Calculated properties

a-In–Ga–Zn–O with cation ratio In:Ga:Zn = 1:4:1, O atom (neighbours Ga at 1.83 Å (which has 4 O), Ga at 1.97 Å (5 O), In at 2.16 Å (5 O); 3.82 Å from the defect) at an O vacancy (charge 0; the missing O was bonded to 1 Ga and 2 Zn; nearest metals Zn at 1.5 Å, Ga at 1.7 Å, Zn at 1.9 Å, Ga at 3.2 Å and In at 3.6 Å) | LAK with a full core hole on r²SCAN geometries (remark: such values missed their lab check; a learned potential made the glass; includes a lasting rearrangement of the glass) | O K-edge absorption onset shift relative to the same atom without the defect -0.60 eV | O K-edge XAS spectral centroid relative to that of the same atom in the absence of the defect -0.18 eV
amorphous In-Zn-O with In:Zn = 1:2, O atom (neighbours Zn at 2.00 Å (which has 4 O), In at 2.12 Å (5 O), In at 2.17 Å (5 O), In at 2.42 Å (6 O); 2.68 Å from the defect) at an O vacancy (charge +2; the missing O was bonded to 2 In and 2 Zn; nearest metals Zn at 2.2 Å, Zn at 2.7 Å, In at 2.8 Å, In at 3.0 Å and Zn at 3.1 Å) | r²SCAN with half a core hole (remark: such values missed their lab check; a learned potential made the glass) | O K-edge absorption onset shift relative to the same atom without the defect 0.14 eV | O K-edge XAS spectral centroid relative to that of the same atom in the absence of the defect 0.16 eV
amorphous In-Ga-Zn oxide (In:Ga:Zn = 1:3:2), O atom (of a hydroxyl; neighbours Ga at 1.88 Å (which has 5 O), In at 2.59 Å (6 O); H at 0.968 Å; 0.97 Å from the defect) at interstitial H (charge +1; as a hydroxyl; nearest metals Ga at 2.4 Å, Zn at 2.6 Å, In at 3.0 Å, Ga at 3.1 Å and Zn at 3.3 Å) | r²SCAN with half a core hole (remark: such values missed their lab check; a learned potential made the glass) | O K-edge absorption onset shift relative to the same atom without the defect 1.65 eV | O K-edge XAS spectral centroid relative to that of the same atom in the absence of the defect 1.05 eV
amorphous In-Ga-O with In:Ga = 3:1, O atom (of a hydroxyl; neighbours Ga at 1.97 Å (which has 5 O), In at 2.13 Å (4 O), In at 2.60 Å (6 O); H at 0.988 Å; 0.99 Å from the defect) at interstitial H (charge +1; as a hydroxyl; nearest metals Ga at 2.5 Å, In at 2.6 Å, In at 2.9 Å, In at 3.0 Å and In at 3.1 Å) | r²SCAN with half a core hole (remark: such values missed their lab check; a learned potential made the glass) | O K-edge absorption onset shift relative to the same atom without the defect 2.19 eV | O K-edge XAS spectral centroid relative to that of the same atom in the absence of the defect 1.38 eV